First-principles data

HSE06 gives PbZnSeTe in R3m (on the lattice of HgZnSeTe) a calculated Eg (direct) of 1.427 eV.
LDA predicts that Cs₂ZnF₅ in P4/mmm (-2% biaxial strain in the (001) plane) (remark: doubtful: the average over energy may be far from the value at the Fermi level itself, and can even change the other way) has a DOS near EF (about ±0.2 eV) of 0.864 states/eV per atom.
HSE06 predicts that PtIn2 in Fm-3m (-1.2% biaxial strain in the (111) plane) has a lowest q = 0 optical phonon frequency ν_opt (minus sign if imaginary) of 135.9 cm⁻¹.
PBEsol gives Sc₂MnNiAu₈ in I4/mmm a net magnetic moment μ of 0.30 Bohr magnetons per atom.
PET-MAD-S 1.6+D3(BJ) (machine-learned potential) predicts that Al₅AsSb₄ in Cm has a ΘD (elastic) of 292.9 K.
PET-OMAD-S (machine-learned potential) gives In3GaP4 in P-43m a directionally averaged lattice thermal conductivity κL at room temperature of 41.73 W/m-K and a directionally averaged lattice thermal conductivity at room temperature without isotope scattering of 42.37 W/m-K.
SG4 gives NbSe₂Cl₂ in C2/m (remark: doubtful: it includes the strain energy of another functional's geometry) an E_form of -0.94 eV atom⁻¹.
PET-MAD-S 1.6+D3(BJ) (machine-learned potential) predicts that NaYLuF₇ in Amm2 has an average volume per atom of 16.1 Å³ per atom.
r2SCAN gives Sc₂S in P4/nmm (+1.5% biaxial strain in the (100) plane) a lowest q = 0 optical phonon frequency ν_opt (minus sign if imaginary) of 109.9 cm⁻¹.
r2SCAN gives monoclinic ZrO₂ in P2₁/c (at 5 GPa) a maximum first-shell bond length around oxygen of 2.225 Å and a relative change in volume ΔV/V0 of -3.220 %.
r2SCAN gives Mg₃PbSe₄ in I4̄2m an average volume per atom of 29.2 Å³ per atom.
As measured, SnO2 (P42/mnm) has a band gap of 3.6 eV (n-type). HSE06@PBE gives cassiterite (SnO₂) (at 15 GPa) a calculated Eg (direct) of 3.528 eV.
r2SCAN predicts that AgPbBr₂Cl in Pm has an average volume per atom of 36.2 Å³ per atom.
PET-OMAD-S (machine-learned potential) gives BaAg₂Se₂ in I4/mmm an average volume per atom of 23.9 Å³ per atom.
PET-MAD-S 1.6 (machine-learned potential) predicts that Rb₂GeF₂Cl₄ in C2/m has an E_form of -2.07 eV atom⁻¹.
r2SCAN predicts that Ti₂Cu₃Ga in R3̄m has a DOS near EF (about ±0.2 eV) of 0.512 states/eV per atom and a spin polarization ratio near the Fermi energy of -10.55 %.